Q: What does r2SCAN+rVV10 give for the reaction O-H* + HfCl4 → O-HfCl3* + HCl on hydroxylated rutile SnO2(110), with 4.7 terminal OH and 4.7 bridging OH per nm² (1.29 nm² cell) (remark: sensitive to the slab's thickness)?
A: The H–Cl separation at the saddle point for the bond that forms is 1.70 Å, the Hf–O separation at the saddle point for the bond that forms is 2.04 Å, the O–H separation at the saddle point for the bond that breaks is 1.08 Å, the Hf–Cl separation at the saddle point for the bond that breaks is 3.24 Å, the TS imaginary frequency (lower bound) is 68 cm⁻¹ and the ZPE correction to the transition-state energy, relative to the separated reactants is -0.08 eV.

Q: What does r2SCAN+rVV10 give for the reaction O-H* + HfCpCl3 → O-Hf(C5H5)Cl2* + HCl (HfCpCl3 = trichloro(cyclopentadienyl)hafnium) on disordered RuO₂ layer on Ru(0001), with 3.8 OH per nm² (a model of ruthenium's native oxide) (surface cell area 1.57 nm²) (remark: one patch of a glass that a learned potential made; other bonds change too)?
A: The H–Cl separation at the saddle point for the bond that forms is 1.33 Å, the Hf–O separation at the saddle point for the bond that forms is 2.14 Å, the O–H separation at the saddle point for the bond that breaks is 1.79 Å and the TS imaginary frequency (lower bound) is 276 cm⁻¹.

Task: estimate the r2SCAN+rVV10 result for the reaction N-H* + HfCl4 → N-HfCl3* + HCl on aminated monoclinic HfO2(001), with 3.8 bridging NH2 and 3.8 bridging OH per nm² (1.06 nm² cell) (remark: the slab has a lower form).
Answer: H–Cl separation at the saddle point for the bond that forms 1.39 Å, Hf–N separation at the saddle point for the bond that forms 2.08 Å, N–H separation at the saddle point for the bond that breaks 1.66 Å and TS imaginary frequency (lower bound) 196 cm⁻¹

Task: estimate the r2SCAN+rVV10 result for the reaction Si-H* + SiH3Cl → Si-SiH3* + HCl on Si₀.₅Ge₀.₅(100)(2×1) at 1 ML H coverage (one H on each dimer atom) (surface cell area 1.22 nm²) (remark: one random arrangement of the alloy).
Answer: H–Cl separation at the saddle point for the bond that forms 2.03 Å, Si-Si separation at the saddle point (bond formed in the reaction) 2.64 Å, Si–H separation at the saddle point for the bond that breaks 1.70 Å, Si–Cl separation at the saddle point for the bond that breaks 3.03 Å and TS imaginary frequency (lower bound) 324 cm⁻¹

Task: estimate the r2SCAN+rVV10 result for the reaction MoOCl3* + H2 → MoHOCl2* + HCl on amorphous MoO3 with 4.1 OH per nm² (a model of molybdenum's native oxide), carrying the product of MoOCl4 → MoOCl3* + Cl* (surface cell area 1.46 nm²) (remark: one patch of a glass that a learned potential made; the precursor's own reaction is doubtful).
Answer: H–Cl separation at the saddle point for the bond that forms 1.63 Å, Mo–H separation at the saddle point for the bond that forms 1.81 Å, H-H separation in the transition state, bond broken in the reaction 0.94 Å, Mo–Cl separation at the saddle point for the bond that breaks 2.59 Å, TS imaginary frequency (lower bound) 81 cm⁻¹ and ZPE correction to the transition-state energy, relative to the separated reactants 0.11 eV

Task: estimate the r2SCAN+rVV10 result for the reaction Ge-H* + MoO2Cl2 → Ge-MoO2Cl* + HCl on H-terminated Ge(100)-(2×1), one H per surface dimer atom (surface cell area 1.28 nm²).
Answer: H–Cl separation at the saddle point for the bond that forms 1.53 Å, Mo–Ge separation at the saddle point for the bond that forms 2.74 Å, Ge–H separation at the saddle point for the bond that breaks 1.93 Å and TS imaginary frequency (lower bound) 399 cm⁻¹